Computed values

When a (001)-oriented Ta5Ru6Ni surface (Immm, No. 71) (film thickness 6.4 Å) is calculated with r²SCAN, the surface energy γ is 2.81 J/m2.
We ran r²SCAN on neutral antisite Ni on the Sn sublattice (NiSn) (site 2 of 3) in Ni2InSn (Pmm2, No. 25) (calculated in a cell of 24 atoms) and found that its N(E) within ~0.4 eV of EF is 0.517 states/eV per atom, its DOS spin polarization near EF is -18.35 %, its net spin magnetisation per cell is 3.285 μB and its maximum spin magnetic moment on a single atom is 1.274 μB.